We ran MACE-MPA-0+D3(BJ) (machine-learned potential) on SrPdH₆ in R3̄m and found that its heat of formation is -0.34 eV atom⁻¹.